DFT results

[PBEsol] HfTiGa2 (P4/mmm): ρ(300 K) = 19.9 micro-ohm cm
[r2SCAN] YTaB4 (yttrium tantalum boride) (P6/mmm, no. 191): formation energy per atom = -0.79 eV atom⁻¹
[r2SCAN+rVV10] AgBrHgS (Pmma, no. 51): calculated Eg^dir = 1.93 eV
[HSE06] cubic perovskite CsH3Mg: calculated energy band gap = 2.84 eV